Cs3Pa2Se5F2 (I4/mmm) by r²SCAN+rVV10 -> PDOS(E_F) of protactinium 6d orbitals per eV per atom of Pa 0.004, PDOS(E_F) of protactinium 5f orbitals per eV per atom of Pa 5.56, PDOS(E_F) of selenium 4p orbitals per eV per atom of Se 0.001, PDOS(E_F) of fluorine 2p orbitals per eV per atom of F 0.00
Zr2ZnGa3 (R-3m) by r²SCAN -> first-neighbor distance r(Zn–Ga) 2.60 Å, first-neighbor distance r(Zr–Ga) 3.04 Å
L12 yttrium trialuminide by r²SCAN -> Bader partial charge averaged over Y sites 1.26 e, Bader partial charge averaged over Al sites -0.42 e
FeHBr4 (Cc) by HSE06 -> theoretical energy band gap 2.70 eV
Rb2BiInTe4 (I-42m) by r²SCAN+rVV10 -> Bader partial charge averaged over Rb sites 0.78 e, Bader partial charge averaged over Bi sites 0.74 e, Bader partial charge averaged over In sites 0.80 e, Bader partial charge averaged over Te sites -0.78 e
KLiInF5 (C2/c) by HSE06 -> theoretical energy band gap 7.44 eV
Pd3PtAl4 (R3) by r²SCAN -> ΔE_f -0.98 eV/atom
Li2CuScO4 (I-4m2) by r²SCAN -> spacing between the uppermost valence band and the next one of like spin 0.17 eV
Ca2BiRhO6 (P2_1/c) by r²SCAN with spin–orbit coupling -> spin splitting of the valence band 0.00 meV, VB spin-splitting coefficient α 0.00 eV Å, conduction-band spin splitting Δ_c 0.00 meV, conduction band spin splitting parameter α_c 0.00 eV Å
Sr2PtIn (Amm2) by r²SCAN -> DOS at E_F 0.63 per eV per atom
LaNb7O12 (P2_1/c) by r²SCAN -> electron effective mass 3.00 mₑ
LaCuON (P4/nmm) by r²SCAN -> Bader partial charge averaged over La sites 2.01 e, Bader partial charge averaged over Cu sites 0.68 e, Bader partial charge averaged over O sites -1.33 e, Bader partial charge averaged over N sites -1.36 e